- B1 NaH: GW (G0W0@LDA) theoretical minimum direct band gap 6.781 eV